Simulation summary

HSE06 run on MoRh [P4/mmm], -2.4% biaxial strain in the (001) plane, other dimensions held finished: DOS within ~0.2 eV of E_F = 0.397 states/eV per atom, average Fermi velocity = 9.213 10⁵ m/s
r²SCAN run on ordered W0.4Mo0.6 [C2/m, #12], in the Nb2Mo3 lattice finished: DOS within ~0.2 eV of E_F = 0.496 states/eV per atom
HISS+SOC run on Ti3TaIn2C2 [P3m1, #156] finished: DOS within ~0.2 eV of E_F = 0.223 states/eV per atom
r²SCAN run on IrCu5Al [R3m, #160] (remark: doubtful) finished: DOS within ~0.2 eV of E_F = 0.427 states/eV per atom
r²SCAN run on CrRuIr2 [P4/mmm, #123], in the NbRuIr2 lattice (remark: doubtful) finished: DOS within ~0.2 eV of E_F = 0.884 states/eV per atom, average Fermi velocity = 4.626 10⁵ m/s, degree of spin polarisation around E_F = 17.19 %, polycrystalline shear modulus in the Voigt-Reuss-Hill approximation = 147.6 GPa, aggregate Young's modulus Y (VRH) = 351.6 GPa, single-crystal elastic constant C11 = 332.7 GPa
optB88-vdW run on Ge3S4Te2 [P3m1] finished: DOS within ~0.2 eV of E_F = 0.484 states/eV per atom
HSE06 run on ordered Sn0.25Ge0.75S [Pmmm, #47] finished: DOS within ~0.2 eV of E_F = 0.013 states/eV per atom
SOGGA run on NbMnFe [Imma, #74], +2% uniaxial deformation along [100] finished: DOS within ~0.2 eV of E_F = 1.328 states/eV per atom
revTPSS run on Hf3Cr2C2N3 [I4mm, #107] finished: DOS within ~0.2 eV of E_F = 0.298 states/eV per atom, degree of spin polarisation around E_F = 37.15 %, highest spin magnetic moment among all atomic sites = 2.819 μ_B
HISS run on Pt4GeTe5 [R-3m, #166] finished: DOS within ~0.2 eV of E_F = 0.382 states/eV per atom
PBEsol run on DyCsSe2 [R-3m], on the lattice of DyTlSe2 (remark: doubtful) finished: DOS within ~0.2 eV of E_F = 1.493 states/eV per atom
WC run on Fe3Ir [P4/mmm, #123] finished: DOS within ~0.2 eV of E_F = 0.799 states/eV per atom, average Fermi velocity = 3.059 10⁵ m/s, degree of spin polarisation around E_F = 3.59 %, highest spin magnetic moment among all atomic sites = 2.677 μ_B
LDA (VWN) run on Nb7Mo [I4/mmm, #139] finished: DOS within ~0.2 eV of E_F = 1.273 states/eV per atom
PBEsol+SOC run on Ru2RhAl [P4/mmm, #123] finished: DOS within ~0.2 eV of E_F = 1.295 states/eV per atom
r²SCAN run on AuAg2Sn4 [C2/m, #12], under biaxial strain of +1.5% in the (001) plane finished: DOS within ~0.2 eV of E_F = 0.393 states/eV per atom, energy relative to the unstrained structure = 3.015 meV atom⁻¹, average in-plane normal stress (+ tensile, − compressive) = 1.321 GPa
LAK run on Cu4In3Sn3 [P3m1, #156] finished: DOS within ~0.2 eV of E_F = 0.265 states/eV per atom
optPBE-vdW run on MoPd4Ag [Pmmm, #47], under biaxial strain of +2.4% in the (010) plane finished: DOS within ~0.2 eV of E_F = 0.611 states/eV per atom, energy relative to the unstrained structure = 9.751 meV atom⁻¹, average in-plane normal stress (+ tensile, − compressive) = 3.908 GPa
LDA run on V3CrAl2C2 [P3m1, #156] finished: DOS within ~0.2 eV of E_F = 0.606 states/eV per atom
r²SCAN run on Cs2KTiF6 [Fm-3m, #225], under biaxial strain of -2.25% in the (111) plane (remark: doubtful: the cells may be in different spin or electronic states, so their differences needn't come from the stated change) finished: DOS within ~0.2 eV of E_F = 0.558 states/eV per atom, energy relative to the unstrained structure = -5.150 meV atom⁻¹
PBEsol run on BaRhTeO6 [P312, #149] (remark: doubtful: the average over energy may be far from the value at the Fermi level itself, and can even change the other way) finished: DOS within ~0.2 eV of E_F = 0.564 states/eV per atom
r²SCAN run on RaSr2RhO5 [Immm], on the lattice of BaSr2RhO5 (remark: doubtful: the average over energy may be far from the value at the Fermi level itself, and can even change the other way) finished: DOS within ~0.2 eV of E_F = 0.418 states/eV per atom
SCAN run on NbAlMo6 [P4/mmm, #123], (001) biaxial strain, ε_∥ = +4.5%, ε_⊥ = 0 finished: DOS within ~0.2 eV of E_F = 0.984 states/eV per atom
PBEsol run on TiNi2Al [Fm-3m], -0.8% biaxial strain in the (001) plane finished: DOS within ~0.2 eV of E_F = 0.850 states/eV per atom, average Fermi velocity = 2.975 10⁵ m/s, energy relative to the unstrained structure = 1.054 meV atom⁻¹, average in-plane normal stress (+ tensile, − compressive) = -1.423 GPa
rev-vdW-DF2 run on MoTaS2Se2 [P-6m2, #187], in the MoVS2Se2 lattice finished: DOS within ~0.2 eV of E_F = 0.503 states/eV per atom
HISS run on Y3PdIn5 [P-62m, #189], +0.75% uniaxial deformation along [1-100] finished: DOS within ~0.2 eV of E_F = 0.235 states/eV per atom, energy relative to the unstrained structure = 0.474 meV atom⁻¹, stress along the uniaxial loading direction (positive for tension) = 0.832 GPa
HSE06 run on MnCu4S5 [I-4, #82] finished: DOS within ~0.2 eV of E_F = 0.315 states/eV per atom, degree of spin polarisation around E_F = 84.46 %, highest spin magnetic moment among all atomic sites = 4.006 μ_B
HSE12s run on Al4Co5 [I4/mmm, #139] finished: DOS within ~0.2 eV of E_F = 0.280 states/eV per atom, degree of spin polarisation around E_F = -38.21 %, highest spin magnetic moment among all atomic sites = 1.973 μ_B
PBEsol run on BaMg2LaNi [P4/mmm, #123] finished: DOS within ~0.2 eV of E_F = 0.637 states/eV per atom
PBEsol+SOC run on Fe4CoAl5 [P4/mmm] finished: DOS within ~0.2 eV of E_F = 0.920 states/eV per atom, highest spin magnetic moment among all atomic sites = 0.712 μ_B, maximum magnitude of the site-projected orbital moment = 0.043 μ_B
LDA run on WRuNi2 [I4/mmm, #139] finished: DOS within ~0.2 eV of E_F = 1.074 states/eV per atom, average Fermi velocity = 2.499 10⁵ m/s
PBEsol run on CoAg2AuIn2 [P-4m2] finished: DOS within ~0.2 eV of E_F = 0.424 states/eV per atom
PBEsol run on BaAg2GeSe3S [Cm, #8] finished: DOS within ~0.2 eV of E_F = 0.010 states/eV per atom